Calculated properties

BaScSn in P4/nmm, No. 129 was studied in HSE06, where its calculated band gap equals 0.00 eV.
Substitutional scandium on the tantalum site (Sc_Ta) in M-YTaO4 (site fraction 1/4) was studied in MS1 (remark: doubtful: it includes the strain energy of another functional's geometry), where its substitution energy equals 3.24 eV.
KLiSO4 in P63, No. 173 was studied in r2SCAN, where its calculated widest gap near the Fermi level equals 6.112 eV and its calculated gap between filled and empty levels equals 6.112 eV.
Cr substituting for Ge in Zr5Ge3 in P63/mcm (8.33% Cr) was studied in r2SCAN, where its density of states within about 0.4 eV of the Fermi level equals 0.599 states/eV per atom.